Computed values

## amorphous InGaZnO4 of low density (5.53 g/cm³), In atom (bonded to 5 O; to 6 O without the defect; 3.33 Å from the defect) at an O vacancy holding one H (charge +1; as H on metal; the missing O was bonded to 2 In and 1 Zn; nearest metals In at 1.9 Å, In at 2.0 Å, In at 3.2 Å, Zn at 3.4 Å and In at 3.4 Å)
HSE06 on r2SCAN geometries results
remark: such values missed their lab check, which had only other elements; a learned potential made the glass; includes a lasting rearrangement of the glass
¹¹⁵In C_Q: -116 MHz

## In-Ga-Zn oxide (amorphous, 1:2:1 metal atomic ratio), In atom (neighbours O at 2.07, 2.12, 2.21, 2.23, 2.24 and 2.40 Å; nearest metal Ga at 3.03 Å; 2.66 Å from the defect) at interstitial H (charge +1; as a hydroxyl; nearest metals In at 2.7 Å, Ga at 2.9 Å, In at 2.9 Å, Ga at 3.2 Å and Ga at 3.3 Å)
r²SCAN results
remark: such values missed their lab check, which had only other elements; a learned potential made the glass; includes a lasting rearrangement of the glass; the sign means little, as η is near 1
¹¹⁵In C_Q: 173 MHz
quadrupole asymmetry parameter η: 0.89

## In-Ga-Zn oxide (amorphous, 5:1:6 metal atomic ratio), In atom (bonded to 5 O; to 6 O without the defect; 3.91 Å from the defect) at interstitial H (charge -1; as a hydroxyl; nearest metals Zn at 2.4 Å, Zn at 2.5 Å, In at 2.5 Å, Zn at 2.5 Å and In at 2.9 Å)
r²SCAN results
remark: such values missed their lab check, which had only other elements; a learned potential made the glass; metals trap two of the electrons, and in HSE06 such forms are almost never as stable as charge +1; includes a lasting rearrangement of the glass
¹¹⁵In C_Q: 89 MHz
quadrupole asymmetry parameter η: 0.62

## amorphous In-Ga oxide (In:Ga = 3:1), In atom (bonded to 5 O; 3.16 Å from the defect) at an O vacancy holding two H (charge +2; as one H on metal and a hydroxyl; the missing O was bonded to 3 In; nearest metals In at 1.8 Å, In at 2.2 Å, In at 2.3 Å, In at 3.7 Å and In at 3.7 Å)
LAK on r2SCAN geometries results
remark: such values missed their lab check, which had only other elements; a learned potential made the glass
¹¹⁵In C_Q: -414 MHz

## amorphous InZnO_x (In/Zn = 2/1), In atom (bonded to 5 O at 2.12 to 2.15 Å), defect-free quenched configuration #2
r2SCAN with semicore states results
remark: such values missed their lab check, which had only other elements; a learned potential made the glass
¹¹⁵In C_Q: -133 MHz

## amorphous InZnO_x (In/Zn = 1/2), In atom (bonded to 5 O; 3.06 Å from the defect) at interstitial H (charge -1; as H on metal; nearest metals In at 1.9 Å, In at 1.9 Å, In at 3.1 Å, Zn at 3.1 Å and Zn at 3.2 Å)
HSE06 on r2SCAN geometries results
remark: such values missed their lab check, which had only other elements; a learned potential made the glass; usually not the lowest form at this charge
¹¹⁵In C_Q: -308 MHz

## In-Ga-Zn oxide (amorphous, 2:2:1 metal atomic ratio), In atom (bonded to 5 O at 2.01 to 2.31 Å), defect-free quenched configuration #4
r2SCAN with semicore states results
remark: such values missed their lab check, which had only other elements; a learned potential made the glass
¹¹⁵In C_Q: -377 MHz

## amorphous In-Ga-Zn oxide (In:Ga:Zn = 10:1:1), In atom (bonded to 4 O; to 5 O without the defect; 3.04 Å from the defect) at an O vacancy (charge 0; the missing O was bonded to 4 In; nearest metals In at 2.0 Å, In at 2.0 Å, In at 2.5 Å, In at 3.0 Å and Zn at 3.4 Å)
r²SCAN results
remark: such values missed their lab check, which had only other elements; a learned potential made the glass; it may ionize in a larger cell
¹¹⁵In C_Q: -326 MHz
quadrupole asymmetry parameter η: 0.57

## In-Ga-Zn oxide (amorphous, 2:1:2 metal atomic ratio), In atom (bonded to 6 O; 3.84 Å from the defect) at an O vacancy (charge 0; the missing O was bonded to 3 In and 1 Ga; nearest metals Ga at 1.8 Å, In at 2.0 Å, In at 2.4 Å, In at 2.5 Å and Ga at 3.5 Å)
r²SCAN results
remark: such values missed their lab check, which had only other elements; a learned potential made the glass
¹¹⁵In C_Q: -207 MHz
quadrupole asymmetry parameter η: 0.80

## amorphous InGaO_x (In/Ga = 1/1), In atom (bonded to 6 O; to 7 O without the defect; 2.73 Å from the defect) at interstitial H (charge +1; as a hydroxyl; nearest metals Ga at 2.5 Å, Ga at 2.7 Å, In at 2.7 Å, In at 2.7 Å and Ga at 2.8 Å)
HSE06 on r2SCAN geometries results
remark: such values missed their lab check, which had only other elements; a learned potential made the glass
¹¹⁵In C_Q: -193 MHz

## In-Ga-Zn oxide (amorphous, 2:1:1 metal atomic ratio), In atom (bonded to 5 O at 2.06 to 2.47 Å), defect-free quenched configuration #1
r2SCAN with semicore states results
remark: such values missed their lab check, which had only other elements; a learned potential made the glass
¹¹⁵In C_Q: 318 MHz

## In-Ga-Zn oxide (amorphous, 3:1:2 metal atomic ratio), In atom (bonded to 6 O at 2.05 to 2.48 Å), defect-free quenched configuration #5
r2SCAN with semicore states results
remark: such values missed their lab check, which had only other elements; a learned potential made the glass
¹¹⁵In C_Q: -297 MHz

## amorphous In-Ga-Zn oxide (In:Ga:Zn = 5:1:3), In atom (bonded to 5 O at 2.03 to 2.27 Å), defect-free, quenched sample 4
LAK on r2SCAN geometries results
remark: such values missed their lab check, which had only other elements; a learned potential made the glass
¹¹⁵In C_Q: -210 MHz

## In-Ga-Zn oxide (amorphous, 4:2:3 metal atomic ratio), In atom (bonded to 5 O; to 6 O without the defect; 2.52 Å from the defect) at an O vacancy (charge +2; the missing O was bonded to 1 In, 1 Ga and 1 Zn; nearest metals Zn at 2.0 Å, Ga at 2.5 Å, In at 2.5 Å, Zn at 3.2 Å and Ga at 3.6 Å)
HSE06 on r2SCAN geometries results
remark: such values missed their lab check, which had only other elements; a learned potential made the glass
¹¹⁵In C_Q: 209 MHz

## In-Ga-Zn oxide (amorphous, 4:1:1 metal atomic ratio), In atom (bonded to 5 O; 3.54 Å from the defect) at interstitial H (charge -1; as a hydroxyl; nearest metals Ga at 2.5 Å, Zn at 2.7 Å, In at 2.7 Å, Zn at 3.1 Å and In at 3.2 Å)
HSE06 on r2SCAN geometries results
remark: such values missed their lab check, which had only other elements; a learned potential made the glass; it may ionize in a larger cell; metals trap two of the electrons, and in HSE06 such forms are almost never as stable as charge +1
¹¹⁵In C_Q: -251 MHz

## amorphous InZnO_x (In/Zn = 5/1), In atom (bonded to 5 O and 1 H; to 6 O without the defect; 2.03 Å from the defect) at an O vacancy holding one H (charge +1; as H on metal; the missing O was bonded to 4 In; nearest metals In at 2.0 Å, In at 2.2 Å, In at 2.8 Å, In at 3.0 Å and In at 3.6 Å)
HSE06 on r2SCAN geometries results
remark: such values missed their lab check, which had only other elements; a learned potential made the glass
¹¹⁵In C_Q: 68 MHz

## amorphous InZnO_x (In/Zn = 1/1), In atom (bonded to 5 O at 2.13 to 2.22 Å), defect-free quenched configuration #4
r2SCAN with semicore states results
remark: such values missed their lab check, which had only other elements; a learned potential made the glass
¹¹⁵In C_Q: 261 MHz

## In-Ga-Zn oxide (amorphous, 1:1:2 metal atomic ratio), In atom (bonded to 6 O at 2.13 to 2.37 Å), defect-free quenched configuration #3
r²SCAN results
remark: such values missed their lab check, which had only other elements; a learned potential made the glass
¹¹⁵In C_Q: -125 MHz
quadrupole asymmetry parameter η: 0.71

## In-Ga-Zn oxide (amorphous, 3:2:1 metal atomic ratio), In atom (bonded to 5 O; 3.28 Å from the defect) at interstitial H (charge -1; as H on metal; nearest metals In at 1.9 Å, In at 1.9 Å, Zn at 2.7 Å, In at 3.2 Å and In at 3.3 Å)
LAK on r2SCAN geometries results
remark: such values missed their lab check, which had only other elements; a learned potential made the glass; usually not the lowest form at this charge
¹¹⁵In C_Q: -99 MHz